DFT results

Within DFT-r2SCAN, the vacancy–scandium complex (V_O–Sc_Hf) in monoclinic hafnium dioxide (P2_1/c, monoclinic) (O site with Hf coordination number 3 and average bond distance 2.08 Å, supercell moment 0 μB for charge +1, 1 μB for charge 0, metastable atomic arrangement for charge 0) (remark: the host also self-traps holes; such values missed their lab check) is found to have a PL band width W(0 K) for hole capture by the 0 state of 0.52 eV. the gas-phase dissociative ionization e⁻ + Co(NH2)(iPr-amd) → Co(iPr-amd) + NH2⁺ + 2 e⁻ (iPr-amd: N,N'-diisopropylacetamidinato) was studied in r²SCAN-D4//ωB97X-D3(BJ) (remark: not checked against measurements), where its thermochemical threshold at 0 K equals 14.70 eV. Ni(NO)(a) → Ni(a) + NO(a) on the NiAl(100) surface terminated by Al was studied in harmonic transition-state theory on optB88-vdW//rev-vdW-DF2 (remark: the same calculation in rev-vdW-DF2 missed its lab check on barriers), where its base-10 logarithm of the forward reaction rate constant in s⁻¹ at 200 °C equals 4.1, its base-10 logarithm of the forward reaction rate constant in s⁻¹ at 300 °C equals 5.6, its base-10 logarithm of the forward reaction rate constant in s⁻¹ at 400 °C equals 6.7 and its base-10 logarithm of the per-site reverse rate constant in s⁻¹ at 300 °C and unit coverages equals -6.9. The beryllium–boron complex (Be_Si–B_Si) in 4H-carborundum (P6_3mc, hexagonal) (4H phase, q = -1, Si lattice site with 4 Si–C distances of 1.89–1.90 Å) was studied in DFT-r2SCAN, where its QTAIM charge of a single Si atom 3.2 Å away from the defect centre equals 2.73 e, its QTAIM charge of a single Si atom 3.3 Å away from the defect centre equals 2.74 e, its QTAIM charge of a single Si atom 3.4 Å away from the defect centre equals 2.72 e, its QTAIM charge of a single C atom 3.4 Å away from the defect centre equals -2.28 e, its QTAIM charge of a single Si atom 3.8 Å away from the defect centre equals 2.71 e and its QTAIM charge of a single Si atom 3.9 Å away from the defect centre equals 2.73 e. Within rev-vdW-DF2//r²SCAN+rVV10, the etch step *NH + HF(g) → F (held as an anion, near the surface but with no covalent bond to it) + *NH-H (HF splitting its H-F bond) on GaN(10-10) passivated with a single NH2 on every outermost Ga and a single H on every outermost N (A_cell = 0.99 nm²) (remark: not checked against measurements) is found to have an adsorption energy E_ads before reaction (negative = exothermic) of -0.57 eV. Within LAK on r²SCAN geometries, an In atom (bonded to 5 O; 2.22 Å from the defect) at an O vacancy (charge +2; the missing O was bonded to 3 In; nearest metals In at 2.2 Å, In at 2.3 Å, In at 2.4 Å, In at 3.1 Å and In at 3.2 Å) in In2O3 (amorphous) (remark: such values missed their lab check, which had only other elements; a learned potential made the glass) is found to have a ¹¹⁵In quadrupolar coupling constant C_Q of -180 MHz. Within BEEF-vdW on rev-vdW-DF2 geometries, an ordered monolayer of the amine C6H7N (R-NH2 → RNH2*, R = phenyl) on bare Ir(111) (4.49 molecules per nm², 2 per cell) (remark: not checked against measurements) is found to have a φ (uncoated substrate) of 5.72 eV. Within PBEsol on HSE06 geometries, palladium incorporated on the zirconium sublattice in baddeleyite (zirconium oxide) (charge -3, spin 1/2, about C1 symmetry, nucleus: Zr with 7 O at 1.96 to 2.31 Å, 3.69 Å from the atom with the most spin) (remark: not checked against measurements) is found to have an e²qQ/h (⁹¹Zr) of 25.0 MHz.